Calculated properties

Sc<sub>3</sub>Pd<sub>2</sub>Sn<sub>4</sub> in No. 174 by PET-OMAD-S (machine-learned potential) (remark: without LO-TO splitting) → ω<sub>max</sub>(Γ) 198 cm^-1
Mo<sub>2</sub>VTe<sub>6</sub> in No. 12 by optB88-vdW → density of states N(E) averaged over approximately E<sub>F</sub> ± 0.2 eV 0.593 states/eV per atom, spin polarisation of the electronic states near the Fermi level 29.67 %, maximum site-projected spin moment 1.706 μB
Y3Sc2SiTe5 in C2/m, -0.8% biaxial strain in the (010) plane by r2SCAN → d<sub>max</sub> from Si to its first coordination shell 3.006 Å, strain perpendicular to the (010) plane 0.239 %
Sr<sub>2</sub>CoB<sub>2</sub>O<sub>6</sub> in No. 12 by PBEsol → net spin moment 0.27 μ_B/atom
V<sub>2</sub>IrNi<sub>2</sub>Si<sub>4</sub> in No. 156, +2% uniaxial strain along [0001] by PBEsol → cell parameter a 3.800 Å, cell length c 10.19 Å, ρ 6.829 g cm⁻³, average nearest-neighbor distance 2.370 Å, shortest Ni–neighbor distance in the first coordination shell 2.344 Å, d<sub>max</sub> from Ni to its first coordination shell 2.454 Å
Sr<sub>3</sub>HfSnO<sub>7</sub> in No. 107 by r2SCAN → electron effective mass m* 0.45 m_e
Na<sub>6</sub>Si<sub>2</sub>O<sub>7</sub> in No. 13 by PBEsol → E<sub>form</sub> -2.20 eV atom⁻¹; vs observed: Na6Si2O7 (phase not stated): formation enthalpy -3583 kJ/mol (298 K)
Ta2Nb2GeP7 in P1 by PET-OMat-S (machine-learned potential) → wavenumber of the lowest-lying optical phonon at the Brillouin zone centre (negative if imaginary) 110.6 cm^-1
Sc<sub>3</sub>Co<sub>2</sub>Zn in No. 123, spins ferromagnetic by HSE06 → V/N 17.3 Å³/atom
VWCN in No. 156, +0.8% uniaxial strain along [1-100] by PBEsol → V/N 9.5 Å³/atom
Ni<sub>2</sub>Cu<sub>2</sub>InSn in No. 187 by r2SCAN → E<sub>form</sub> -0.03 eV atom⁻¹
Zr6AlCrO2 in Amm2, at 4 GPa by HSE06 → density of states N(E) averaged over approximately E<sub>F</sub> ± 0.2 eV 0.504 states/eV per atom
C<sub>24</sub>H<sub>22</sub>N<sub>2</sub>O<sub>4</sub> in No. 2 by rVV10 (remark: doubtful: two programs disagree under rVV10) → electron effective mass m* 2.44 m_e
TaCu<sub>5</sub> in No. 12 by PBEsol → E<sub>form</sub> 0.10 eV atom⁻¹
NaBiTi<sub>2</sub>O<sub>6</sub> in No. 146, +1.2% biaxial strain in the (0001) plane by mBJ (remark: doubtful) → electron effective mass m* 2.04 m_e
Fe<sub>5</sub>Co<sub>4</sub>Pt in No. 123, +3.6% uniaxial strain along [001] by PET-OMat-S (machine-learned potential) → V/N 12.1 Å³/atom
2H-LiTaS<sub>2</sub>, -0.5% uniaxial strain along [1-100] by PET-OMAD-S (machine-learned potential) → E(ε) − E(0) 0.219 meV atom⁻¹, uniaxial tensile stress (negative in compression) -0.872 GPa
BeMg<sub>2</sub>Te<sub>3</sub> in No. 36 by PBEsol → harmonic average of the effective mass of holes over crystal directions 0.388 m_e, G<sub>VRH</sub> 16.58 GPa, E<sub>VRH</sub> 44.10 GPa, median optical transition energy 4.869 eV, polycrystalline Poisson's ratio ν (Hill average) 0.330
TaPt<sub>6</sub>Sn in No. 123, on the lattice of TaPt6Ga by PET-MAD-S 1.6 (machine-learned potential) → G<sub>VRH</sub> 89.33 GPa, E<sub>VRH</sub> 238.0 GPa, elastic stiffness c11 339.9 GPa, elastic stiffness c12 178.8 GPa, elastic stiffness c13 186.9 GPa, elastic stiffness c33 343.5 GPa
C5FeS5 in C2/c by CAM-B3LYP → calculated smallest valence-to-conduction band gap at the same k-point 5.760 eV
Cs2MnF4 in I4/mmm by HSE06 → G<sub>VRH</sub> 14.57 GPa, E<sub>VRH</sub> 37.94 GPa, maximum site-projected spin moment 4.433 μB, polycrystalline Poisson's ratio ν (Hill average) 0.302, longitudinal wave velocity of the polycrystalline aggregate 3.316 km s⁻¹, transverse wave speed c<sub>T</sub> in a polycrystalline solid 1.767 km s⁻¹
ordered Hg<sub>0.6</sub>Zn<sub>0.4</sub>Se in No. 8, +2% uniaxial strain along [100] by r2SCAN (remark: doubtful: the gap is so narrow that the bands may be crossed or inverted) → calculated smallest valence-to-conduction band gap at the same k-point 0.060 eV
MgZn<sub>7</sub>S<sub>7</sub>Se in No. 156 by PBEsol+D3(BJ) → V/N 19.4 Å³/atom
Ta<sub>3</sub>Cr<sub>2</sub>Mo<sub>4</sub> in No. 164, +2.25% uniaxial strain along [1-100], other dimensions held by optPBE-vdW → calculated E<sub>gap</sub> 0.00 eV